Calculated properties

In2O3 (Ia-3) with S on 1.04% of the O sites (4.8×10²⁰ cm⁻³), periodic array of neutral dopants, at the undoped r2SCAN lattice, no spin-orbit coupling; TASK on r²SCAN geometries (remark: not checked against measurements); M_rms·V_cell for dopant scattering of electrons (q = 0.54 Å⁻¹, states 0.99 eV from Ec): 21 eV Å³
AlSb (F-43m) at a substitutional Te doping level of 2.7×10²⁰ cm⁻³ (Sb-site dopant fraction x = 1.56%), periodic array of neutral dopants, at the undoped r2SCAN+rVV10 lattice, no spin-orbit coupling; TASK on r²SCAN geometries (remark: not checked against measurements); M_rms·V_cell for dopant scattering of electrons (q = 1.02 Å⁻¹, states 0.02 eV from Ec): 110 eV Å³
tin-doped α-Ga2O3 (R-3c), 6.25% Ga-site substitution, 2.6×10²¹ cm⁻³, periodic array of neutral dopants, at the undoped r2SCAN lattice, no spin-orbit coupling; DFT-r2SCAN (remark: not checked against measurements); M_rms·V_cell for dopant scattering of electrons (q = 0.86 Å⁻¹, states 1.91 eV from Ec): 88 eV Å³
GaN (P63mc) with Sc on 6.25% of the Ga sites (2.7×10²¹ cm⁻³), periodic array of neutral dopants, at the undoped r2SCAN lattice, no spin-orbit coupling; TASK on r²SCAN geometries (remark: not checked against measurements); M_rms·V_cell for dopant scattering of electrons (q = 0.61 Å⁻¹, states 1.21 eV from Ec): 12 eV Å³